We ran r²SCAN+D3(BJ) on tetragonal CsAgOsO₄ (I4̄) (constrained to the CsNaOsO₄ lattice) (remark: doubtful) and found that its static relative permittivity is 6.5. When trigonal BaLaAg₂Zn₂ (P3̄m1) is calculated with BLYP, the formation energy is -0.42 eV atom⁻¹. When trigonal CsKSeF₆ (P312) is calculated with PBEsol, the mean atomic volume is 22.4 Å³ per atom. We ran AM05 on orthorhombic Mo₃Co (Cmmm) and found that its formation energy is 0.06 eV atom⁻¹. When tetragonal Ba₄Ge₃O₁₀ (I4/mmm) is calculated with PBEsol, the mean atomic volume is 13.0 Å³ per atom. When Ag2Au (I4/mmm) (+3% biaxial strain in the (001) plane) is calculated with r2SCAN, the D(E) averaged from about 0.2 eV below to about 0.2 eV above EF is 0.254 states/eV per atom, the avg. Fermi velocity vF is 12.46 10⁵ m/s and the mean in-plane normal stress in the tension-positive convention is 1.402 GPa. We ran optPBE-vdW on rhombohedral Pd₃In (R3̄m) and found that its computed energy band gap is 0.00 eV. When monoclinic Si₂TeS₃ (C2) is calculated with r2SCAN, the average distance from S to its 2 nearest neighbors is 2.147 angstrom and the average distance from Te to its 2 nearest neighbors is 2.500 angstrom. When monoclinic Ca₃NbO₄ (P2/c) (constrained to the Ca₃VO₄ lattice) is calculated with TM, the D(E) averaged from about 0.4 eV below to about 0.4 eV above EF is 0.206 states/eV per atom. When monoclinic Ta₃NbPd₈ (C2/m) is calculated with PBEsol, the computed energy band gap is 0.00 eV. We ran HSE06 on monoclinic Cu₂Ga₂SeSTe₂ (C2) and found that its mean atomic volume is 24.0 Å³ per atom. We ran r2SCAN on tetragonal CuIn₂SbSe₂ (I4̄m2) (constrained to the CuIn₂AsSe₂ lattice) (remark: without LO-TO splitting) and found that its highest-frequency Γ mode without LO–TO splitting is 223 cm⁻¹. We ran PBEsol on orthorhombic Al₃PAs₂ (Pmm2) (remark: doubtful) and found that its one-third of the trace of the high-frequency dielectric tensor is 9.092, its lattice thermal conductivity at 300 K, averaged over x, y and z is 37.70 W/m-K, its Tr(κL)/3 at 300 K with zero isotopic mass variance is 37.70 W/m-K and its static refractive index n(0) averaged over directions is 3.015. We ran PBEsol on tetragonal SrAu₂Te₂ (I4/mmm) and found that its D(E) averaged from about 0.2 eV below to about 0.2 eV above EF is 0.172 states/eV per atom, its Voigt–Reuss–Hill shear modulus is 14.57 GPa, its modulus of elasticity (Hill average) is 40.36 GPa, its c11 is 89.58 GPa, its c12 is 33.64 GPa and its c13 is 46.41 GPa. When tetragonal Ti₄CuHg₃ (I4/mmm) is calculated with RPA@PBEsol (remark: doubtful: it includes the strain energy of another functional's geometry), the formation energy is -0.07 eV atom⁻¹. When rhombohedral In₃Al₄P₇ (R3m) (uniaxially strained by +3.6% along [11̄00]) is calculated with PBEsol, the mean transverse normal strain is -0.937 %.